When trigonal PdTeSe (P3m1) is calculated with HSE06, the volume is 21.9 Å³ per atom.